Simulation summary

pristine (100) surface of TiN, reaction [C4H9S]* + GaCl3 → Cl* + [C4H9S]GaCl2 at a full inhibitor layer of butanethiol (bound by BuSH → C4H9S* + ½ H2; 5.6 per nm²), less one molecule per cell,, supercell area 1.78 nm², p_gas = 10 Pa
functional: transition-state theory on optB88-vdW//r²SCAN+rVV10
remark: not checked against measurements; from a constrained structure, not a true saddle; in the adsorbed product the ligand only bridges to the surface; the reference layer relaxed to a lower form; the top may be a constrained point on the way into the layer; with estimated vibrations
log10 of the reverse rate constant in s⁻¹ at 250 °C: 1.4

W (110), bare, WF6 adsorbed on a full inhibitor layer of butanethiol (bound by BuSH → C4H9S* + ½ H2; 6.1 per nm²), 1.48 nm² supercell
functional: rev-vdW-DF2//r²SCAN+rVV10
remark: not checked against measurements; the adsorbed precursor is ionized, so this holds only at about one per cell
energy of molecular adsorption, with negative values meaning bound: -0.78 eV

amorphous WO3 with 4.1 OH per nm² (a model of tungsten's native oxide), reaction C5H13O3Si* + H* → C5H14O3Si at a full inhibitor layer of trimethoxy(propyl)silane (bound by Si(nPr)(OMe)3 + H* → SiC5H13O2* + CH4O; 2.0 per nm²), 1.46 nm² cell
functional: transition-state theory on rev-vdW-DF2//r²SCAN+rVV10
remark: r2SCAN+rVV10 missed its lab check on layers' densities and losses; one patch of a glass that a learned potential made; other bonds change too; the reference surface relaxed to a lower form
log10 of the site-normalized net reaction rate in s⁻¹ at 150 °C, with competing channels neglected: -7.6
log10 of the site-normalized net reaction rate in s⁻¹ at 250 °C, with competing channels neglected: -3.7
log10 of the site-normalized net reaction rate in s⁻¹ at 350 °C, with competing channels neglected: -1.1
log10 of the site-normalized net reaction rate in s⁻¹ at 450 °C, with competing channels neglected: 0.8

Ru (0001), bare, reaction imidazole → N2C3H3* + H* (by N-H scission), supercell area 1.01 nm², p_gas = 10 Pa
functional: transition-state theory on optB88-vdW//r²SCAN+rVV10
remark: r2SCAN+rVV10 missed its lab check on sticking probabilities; assumes that the H is carried off; with estimated vibrations
log10 of the site-normalized net reaction rate in s⁻¹ at 150 °C, with competing channels neglected: 4.5
log10 of the site-normalized net reaction rate in s⁻¹ at 250 °C, with competing channels neglected: 4.4
log10 of the site-normalized net reaction rate in s⁻¹ at 350 °C, with competing channels neglected: 4.4
log10 of the site-normalized net reaction rate in s⁻¹ at 450 °C, with competing channels neglected: 4.3

O-Mo(NtBu)2(NMe2)* on amorphous Ta₂O₅ (4.7 OH nm⁻²) formed from (tBuN)2(NMe2)2Mo and O-H* by HNMe2 elimination, H2 adsorbed, 1.27 nm² supercell
functional: optB88-vdW//r²SCAN+rVV10
remark: not checked against measurements; one patch of a glass that a learned potential made; the reference surface relaxed to a lower form; the slab has a lower form
energy of molecular adsorption, with negative values meaning bound: -0.08 eV

amorphous SiO₂ with 4.1 OH/nm², reaction O-H* + Ru(EtCp)(NC4H4) → O-Ru(EtCp)* + pyrrole (Ru(EtCp)(NC4H4) = (ethylcyclopentadienyl)(pyrrolyl)ruthenium) at a full inhibitor layer of (dimethylamino)trimethylsilane (bound by SiMe3(NMe2) + H* → SiC3H9* + C2H7N; 2.8 per nm²), 1.45 nm² supercell
functional: rev-vdW-DF2//r²SCAN+rVV10
remark: not checked against measurements; one patch of a glass that a learned potential made; the slab has a lower form
transition-state energy referenced to the reactants at infinite separation: 0.24 eV
energy barrier with respect to the adsorbed state: 0.78 eV
transition-state energy difference between the inhibited and uninhibited surfaces (inhibited − uninhibited, each at its best site): 0.66 eV
ΔE_r for non-interacting reactants going to non-interacting products: 1.23 eV

wz-CoO(0001) with 5.7 bridging OH nm⁻², as a model of the native oxide on cobalt, reaction HfCl4 → HfCl3* + Cl* at a full inhibitor layer of butanethiol (bound by BuSH + OH* → C4H9S* + H2O; 5.7 per nm²), less one molecule per cell,, supercell area 1.40 nm², p_gas = 10 Pa
functional: transition-state theory on r²SCAN+rVV10
remark: not checked against measurements; from a constrained structure, not a true saddle; the top may be a constrained point on the way into the layer; the top of the way in, as none of the reaction's own was located; with estimated vibrations
log10 of the frequency factor for reaction of the adsorbed molecule in s⁻¹ at 250 °C: 13.5
log10 of the surface reaction rate constant relative to the adsorbed state, k in s⁻¹, T = 250 °C: -1.8

Mo (110), bare, AlCl3 adsorbed on a full inhibitor layer of butanethiol (bound by BuSH → C4H9S* + ½ H2; 5.9 per nm²), less one molecule per cell,, 1.54 nm² supercell
functional: transition-state theory on rev-vdW-DF2//r²SCAN+rVV10
remark: not checked against measurements; it binds more strongly between the inhibitors; with estimated vibrations
log10[k_des,mol (s⁻¹)] at 150 °C: 12.2

bare (100)-oriented Ge surface reconstructed into a p(2×2) pattern of tilted dimers, reaction Si2H6 → SiH3* + SiH3*, supercell area 1.28 nm², p_gas = 10 Pa
functional: transition-state theory on rev-vdW-DF2//r²SCAN+rVV10
remark: this method missed its lab check on sticking probabilities; a higher saddle may lie on the way; a lower path may exist; an unconfirmed saddle; with estimated vibrations
log10 of the surface reaction rate constant relative to the adsorbed state, k in s⁻¹, T = 250 °C: 3.8

amorphous HfO2 with 6.7 OH per nm², reaction O-H* + GaCl3 → O-GaCl2* + HCl at a full inhibitor layer of (dimethylamino)trimethylsilane (bound by SiMe3(NMe2) + H* → SiC3H9* + C2H7N; 2.5 per nm²), less one molecule per cell,, 1.19 nm² cell
functional: rev-vdW-DF2//r²SCAN+rVV10
remark: not checked against measurements; one patch of a glass that a learned potential made
adsorbed-product state energy with respect to the isolated reactants: -1.38 eV
ΔE_r for non-interacting reactants going to non-interacting products: -1.08 eV

Co (0001), bare, reaction HfCl4 → HfCl3* + Cl* at a full inhibitor layer of butylphosphonic acid (bound by BuPO3H2 → PC4H10O3* + ½ H2; 5.4 per nm²), less one molecule per cell,, supercell area 1.47 nm², p_gas = 10 Pa
functional: transition-state theory on rev-vdW-DF2//r²SCAN+rVV10
remark: not checked against measurements; from a constrained structure, not a true saddle; the inhibitors move aside, over an unknown barrier; the product can fall back, so it assumes a further step that takes 1 s; the top may be a constrained point on the way into the layer; with estimated vibrations
log10 of the site-normalized net reaction rate in s⁻¹ at 150 °C, with competing channels neglected: -6.5
log10 of the site-normalized net reaction rate in s⁻¹ at 250 °C, with competing channels neglected: -7.6
log10 of the site-normalized net reaction rate in s⁻¹ at 350 °C, with competing channels neglected: -8.4

clean (001) surface of C54-TiSi₂, reaction Ru(EtCp)(dmpd) → C14H19Ru* + H* (by C-H scission; Ru(EtCp)(dmpd) = (2,4-dimethylpentadienyl)(ethylcyclopentadienyl)ruthenium), supercell area 1.57 nm², p_gas = 10 Pa
functional: transition-state theory on r²SCAN+rVV10
remark: this method missed its lab check on sticking probabilities; a higher saddle may lie on the way; other bonds change too; the slab has a lower form; with estimated vibrations
log10 of the reverse rate constant in s⁻¹ at 250 °C: -2.3